DFT results

| Compound | Case | Theory | Remark | ε(0/-1) − E_VBM, Si₀.₂₅Ge₀.₇₅ [eV] |
|---|---|---|---|---|
| interstitial H near the interface of SiO2 on relaxed Si0.25Ge0.75(001) | 8.6 Å from interface 1 on the Si₀.₂₅Ge₀.₇₅ side, q = +1: bonded to 1 Ge and 1 Si, q = -1: bonded to 1 Si | r²SCAN | one site in one model; one charge is only metastable; the same calculation in HSE06 missed its lab check | -0.08 |